DFT results

Crystal	Space group	Case	Method	Result	experimental value
Ag₃Cu₃SnSb	Pmm2	-	PET-OMAD-S (machine-learned potential)	shear modulus (Hill average) 30.46 GPa; Young's modulus (Hill average) 82.90 GPa	-
GaAl₂As₂Bi	P3m1	lattice fixed to that of GaAl₂As₂Sb	DFT-LDA	elastic constant C33 136.6 GPa; elastic constant C44 30.90 GPa; Poisson's ratio (Hill average) 0.283; longitudinal speed of sound in a polycrystal 4.600 km/s; transverse speed of sound in a polycrystal 2.531 km/s; elastic Debye temperature 290.1 K	-
CaAl2ZrO6	R32	on the lattice of CaAl2TiO6	HSE06 hybrid DFT	calculated band gap 5.39 eV	-
WMoS₂Se₂	-	freestanding sheet, +2.25% in-plane biaxial strain	HSE06@PBE	calculated band gap 1.91 eV	-
β-GaAlO₃	-	-	SevenNet-0+D3(BJ) (machine-learned potential)	formation energy -2.55 eV per atom	-
face-centered cubic gold	-	-	rev-vdW-DF2	bulk modulus 159 GPa	bulk modulus = 171.7 GPa (cubic, 298 K, adiabatic)
BiSbSeTe₂	-	freestanding sheet, +1% in-plane biaxial strain	WC	ionization energy 4.50 eV	-
Si3Ge5	Pmm2	-	Tersoff (force field)	volume 21.6 Å³ per atom	-
Ta₂CrC₃	Immm	-	DFT (PBEsol)	magnetic moment 0.34 μB per atom	-
ordered Hf₀.₂₅Ti₀.₇₅O₂	P2/m	-1.5% (001) biaxial strain	GW (G₀W₀@PBEsol)	calculated smallest direct gap 3.703 eV	-
BaSrNb₂O₆	P4/mmm	-	DFT-LDA	formation energy -3.26 eV per atom	-
Mg₄VN₄	P4̄3m	+2.4% (110) biaxial strain	DFT (PBEsol)	volume 12.5 Å³ per atom	-